Simulation summary

With r2SCAN+rVV10, we obtain for a C atom (in C4H10Al; bonded to 2 H, C and Al; C-C 1.53 Å, C-Al 2.03 Å) of reacted AlEt3 (split into C4H10Al (on Co) and C2H5 (on Co)) on bare Co(0001) slab (θ = 1.19 nm⁻²) (remark: other products may be lower) a shortest C–H bond of 1.10 Å, a largest bond length d(C–H) of 1.11 Å and a z coordinate relative to the highest non-hydrogen atom of the slab without adsorbate of 2.7 Å.
With harmonic transition-state theory on rev-vdW-DF2, we obtain for the reaction Al(CH3CH(CH2)CH3)3Cl* + TiCpCl2* → Al(CH3CH(CH2)CH3)2Cl* + Ti(CH3CH(CH2)CH3)CpCl2* on Al-terminated Al3Ti(110) (remark: this method missed its lab check on barriers; further bonds break past the saddle) a common logarithm of the rate constant of the forward reaction in s⁻¹ per site, at 200 °C and unit coverages of -8.0, a common logarithm of the rate constant of the forward reaction in s⁻¹ per site, at 300 °C and unit coverages of -4.6, a common logarithm of the rate constant of the forward reaction in s⁻¹ per site, at 400 °C and unit coverages of -2.2 and a common logarithm of the rate constant of the back reaction in s⁻¹ per site, at 300 °C and unit coverages of -0.5.
With r2SCAN+rVV10, we obtain for monolayer BN on a polar monolayer of CuInP2Se6 (√7×√7 on 1×1 cells, rotated by 19°, the polar layer strained to fit, the polar layer's dipole towards BN, which lies on its side with the Cu) (remark: not checked against measurements) an interlayer binding energy E$_{b}$ of 15.33 meV Å⁻², a vertical distance between the nearest atomic planes of adjacent layers of 3.460 Å, an electrostatic potential offset of the upper vacuum from the lower vacuum of 0.528 V and an interfacial electron transfer from the polar layer to the BN layer of -5.71 ×10¹² cm⁻².
With harmonic transition-state theory on RPBE//rev-vdW-DF2, we obtain for the surface reaction CH$_{3}$NH$_{2}$_ads → CH$_{2}$NH$_{2}$_ads + H_ads on CoSi$_{2}$(110), Co/Si termination a log₁₀ of the forward rate constant k$_{f}$ (s⁻¹) at 200 °C of -1.2, a log₁₀ of the forward rate constant k$_{f}$ (s⁻¹) at 300 °C of 1.1, a log₁₀ of the forward rate constant k$_{f}$ (s⁻¹) at 400 °C of 2.7, a common logarithm of the rate constant of the back reaction in s⁻¹ per site, at 300 °C and unit coverages of 4.4 and a log10 of the reaction probability per incident gas molecule at 300 °C of -10.7.
With r2SCAN, we obtain for H_i defect in amorphous In-Sn-Zn oxide, cation ratio In:Sn:Zn = 3:1:2 (charge state -1, H forms a hydroxyl on an O with two In neighbours (2.17, 2.22 Å), nearest other O 1.53 Å from H) (remark: a learned potential made the glass; this method's wavenumbers just missed their lab check) an O-H stretching frequency in the harmonic approximation of 2784 cm^-1, an O–H bond distance of 1.012 Å and a Q$_{B}$(H) of 0.63 e.
With r2SCAN+rVV10, we obtain for Mo(100) + 5.1 F/nm² (adsorbed on the bare surface) (0.79 nm^2 surface supercell) (remark: from a provisional projection; r2SCAN+rVV10's magnetism here may be an artefact) an avg. ICOHP (Mo–Mo back bonds, intact), before modification, surface Mo binding 1 added F of -2.18 eV and a mean ICOHP per intact Mo–Mo back bond in the modified surface, surface Mo carrying 1 added F of -1.86 eV.
Calculations on the reaction Y(NMe2)* + F* + Ga(NMe2)3(g) → Y(NMe2)2* + GaF(NMe2)2(g) at a top Y atom (originally bonded to 8 F) on YF$_{3}$ (010) surface (1.66 nm^2 surface supercell) with r2SCAN+rVV10 (remark: not checked against measurements; a state may be metastable) yield an energy of reaction for ligand uptake of 0.79 eV.
With DD-r2SCAN, we obtain for a vacancy of Zr in monoclinic ZrO2 (P21/c) (net spin 0 μB at charge 0 and 1 μB at charge -1) a charge-state transition level (0/-) referenced to the VBM of 2.19 eV and a charge-state transition level (0/-) under the CBM of 3.82 eV.